First-principles data

step in which adsorbed CH₃C(CH)C(CH₂)(CH₃)O and adsorbed O react to give adsorbed CH₃C(C)C(CH₂)(CH₃)O and adsorbed OH on Ru(0001) by rev-vdW-DF2 (remark: this method missed its lab check) -> activation energy E_a (reference: reactants adsorbed separately) 1.36 eV